{"formula": "Eu2TbPuO6", "sg": "C2/m", "xc": "r²SCAN", "average volume per atom [Å^3/atom]": 15}
{"formula": "VCr5Ge2", "sg": "P-4m2, no. 115", "xc": "r²SCAN", "average volume per atom [Å^3/atom]": 12}
{"formula": "Rb2NaSnOF5", "sg": "I4mm, no. 107", "xc": "r²SCAN", "average volume per atom [Å^3/atom]": 16}
{"formula": "Hf2PdCu3Al2", "sg": "P3m1", "xc": "r²SCAN", "average volume per atom [Å^3/atom]": 15}
{"formula": "Na3Li2RuO6", "sg": "C2/m, no. 12", "xc": "r²SCAN", "average volume per atom [Å^3/atom]": 10}
{"formula": "Ag2AuSnS4", "sg": "I-42m, no. 121", "xc": "r²SCAN", "average volume per atom [Å^3/atom]": 24}
{"formula": "YbAlPO", "sg": "Pmc21", "xc": "r²SCAN", "average volume per atom [Å^3/atom]": 19}
{"formula": "TbBiI6", "sg": "C2, no. 5", "xc": "r2SCAN+rVV10", "average volume per atom [Å^3/atom]": 43}
{"formula": "U2ZrS5", "sg": "Pnma, no. 62", "xc": "r²SCAN", "average volume per atom [Å^3/atom]": 21}
{"formula": "SrVSbO6", "sg": "P-31c, no. 163", "xc": "r²SCAN", "average volume per atom [Å^3/atom]": 14}
{"formula": "ScZr2Mn", "sg": "I4/mmm, no. 139", "xc": "r²SCAN", "average volume per atom [Å^3/atom]": 21}
{"formula": "Rb2NaInAs2", "sg": "Ibam", "xc": "r2SCAN+rVV10", "average volume per atom [Å^3/atom]": 31}
{"formula": "CaGa2Al6", "sg": "P4/mmm, no. 123", "xc": "r²SCAN", "average volume per atom [Å^3/atom]": 18}
{"formula": "LiAgBa2Br6", "sg": "P21/c, no. 14", "xc": "r2SCAN+rVV10", "average volume per atom [Å^3/atom]": 30}
{"formula": "BaSrNbWO6", "sg": "F-43m", "xc": "r2SCAN+U", "average volume per atom [Å^3/atom]": 14}
{"formula": "Y8NiGa2", "sg": "C2/m, no. 12", "xc": "r²SCAN", "average volume per atom [Å^3/atom]": 27}